Task: estimate the revTPSS result for tetragonal Sc$_2$TaCo$_5$B$_2$ [P4/mbm, no. 127].
Answer: atomic volume 11.4 Å3/atom

Task: estimate the r2SCAN meta-GGA result for cubic Ta$_6$OsPt [Pm$\bar{3}$, no. 200].
Answer: total magnetic moment per atom 0.00 μB per atom

Task: estimate the HSE06 hybrid DFT result for rhombohedral tin sesquioxide [R$\bar{3}$, no. 148].
Answer: formation energy from the elements -1.47 eV/atom

Task: estimate the r2SCAN meta-GGA result for monoclinic Ca$_2$Pd$_2$In [C2/c, no. 15].
Answer: ρ 5.90 g/cm³, E$_{hull}$ (compound itself excluded from the hull) -34 meV atom⁻¹, crystal binding energy relative to isolated atoms 3.72 eV/atom and DOS at the Fermi level 0.28 per eV per atom